First-principles data

a free-standing (110) film of 7 cation layers cut from tetragonal (P42/nmc) Hf0.5Zr0.5O2 (indexed on a 3.6 × 3.6 × 5.2 Å cell, Hf and Zr in alternate planes, bare) was studied in r2SCAN+rVV10 (remark: not checked against measurements; the film left that phase as it relaxed, and what it became depends on the search), where its excess stress per surface in the direction of the 5.06 Å cell edge (positive values tensile) equals 0.10 N/m, its excess stress per surface transverse to the 5.06 Å cell edge (positive values tensile) equals 2.22 N/m and its magnitude of the excess shear stress per face along the 5.06 Å cell edge equals 0.28 N/m.